{"formula": "W vacancy near the interface of amorphous HfO2 on monolayer WSe2", "case": "3.2 Å into the monolayer WSe2 from interface 1, at a site bonded to 6 Se", "xc": "HISS", "remark": "one site in one model; the carrier is trapped on other atoms nearby; not converged with the cell's size; a broken-symmetry spin state; the same calculation in HSE06 missed its lab check", "effective correlation energy U (charge -3) [eV]": -0.24}
{"formula": "oxygen vacancy (V_O) close to the interface between amorphous Y2O3 and amorphous SiO2", "case": "2.7 Å into the amorphous Y2O3 from interface 1, at a site bonded to 4 Y", "xc": "HISS", "remark": "one site in one model; a nearby site is lower; a lower state of another sort isn't counted; the same calculation in HSE06 missed its lab check", "effective correlation energy U (charge 0) [eV]": 0.87}